With r2SCAN+rVV10, we obtain for CaMg3Cd2Bi4 [P2/m, monoclinic] a cell volume per atom of 28.9 A^3/atom.
Calculations on MnFe3In2O9 [Cmcm, orthorhombic] with r2SCAN+U+rVV10 yield a cell volume per atom of 11.4 A^3/atom.